First-principles data

- Ta5V (Cmmm, No. 65), +0.75% (010) biaxial strain: r²SCAN lowest q = 0 optical phonon frequency ν_opt (minus sign if imaginary) 78.68 1/cm